Crystal  Space group  Case  Functional  Remark  Migration energy in the (001) plane [eV]  Upper bound on the migration barrier for three-dimensional diffusion [eV]  Transition-state solution energy of Ag, highest saddle, vs. elemental bulk Ag [eV]
Pd2Si (palladium silicide)  #189  Ag hopping between interstitial positions  optB86b-vdW on r2SCAN geometries  not checked against measurements; the whole cell distorts, so it may depend on the cell's size  3.39  3.39  4.36